| Formula | Symmetry | Theory | c33 [GPa] | c44 [GPa] | Polycrystalline Poisson's ratio ν (Hill average) | Polycrystalline longitudinal sound velocity [km/s] | Transverse sound velocity v_t of the polycrystalline aggregate [km/s] | Debye temperature derived from elastic moduli [K] |
|---|---|---|---|---|---|---|---|---|
| SnCdCl₆ | P312 | PBEsol+D3 | 67.33 | 18.21 | 0.324 | 4.106 | 2.097 | 244.3 |
| LuCrRh6 | P4/mmm | DFT-PBEsol | 351.4 | 145.7 | 0.270 | 5.723 | 3.214 | 440.0 |
| V₅Ta₄ | I4/mmm | DFT-r2SCAN | 273.2 | 30.93 | 0.401 | 4.620 | 1.880 | 254.4 |
| Al₄CN₂S | I4̄2m | DFT-PBEsol | 207.3 | 124.4 | 0.256 | 9.575 | 5.483 | 778.9 |
| SnInTa₄C₂ | P6̄m2 | DFT-PBEsol | 289.9 | 110.8 | 0.282 | 4.858 | 2.678 | 357.6 |
| WZr₄C₄ | I4/m | HSE12s | 429.4 | 129.1 | 0.216 | 7.267 | 4.376 | 605.6 |
| KBe4As3 | P4/mmm | DFT (LDA) | 79.55 | 24.68 | 0.241 | 5.061 | 2.956 | 384.2 |
| α-Ta5Si3 | I4/mcm | DFT-r2SCAN | 371.3 | 101.0 | 0.266 | 5.481 | 3.097 | 408.8 |